DFT results

Tl2PBi (space group I-42d) (+4.5% shear strain between [001] and [110]) was studied in HSE06, where its density of states within about 0.2 eV of the Fermi level equals 0.052 states/eV per atom.

Mg$_{2}$SnHg$_{2}$Te$_{5}$ (space group R3m, #160) was studied in SCAN, where its density of states within about 0.2 eV of the Fermi level equals 0.206 states/eV per atom.

La$_{5}$CoSn (space group P4/mmm, #123) (-2.4% (001) biaxial strain) was studied in HSE06, where its density of states within about 0.2 eV of the Fermi level equals 0.774 states/eV per atom.

Within GGA-PBEsol, Ca$_{2}$Rh$_{3}$Zn (space group R$\bar{3}$m, #166) is found to have a density of states within about 0.2 eV of the Fermi level of 0.898 states/eV per atom.